Hf on Si's site near the interface of monoclinic HfO2(001) on amorphous SiO2, 1.6 Å into the amorphous SiO2 from interface 2, at a site bonded to 4 O by HSE (remark: one site in one model; its depth differs with its charge; this method missed its lab check) => one third of the trace of the 17O hyperfine tensor A, atom with the most spin, charge state +1 -42.0 MHz
the reaction CH3CH(CH3)NCHCH3* → CH3CH(CH3)NCCH3* + H* on Al/Cu-terminated η2-CuAl(001) (axes b < c < a) by optB88-vdW//rev-vdW-DF2 (remark: the same calculation in rev-vdW-DF2 missed its lab check) => Ea from the adsorbed reactant 0.44 eV, energy of the activated complex relative to the reactant in the gas phase -1.49 eV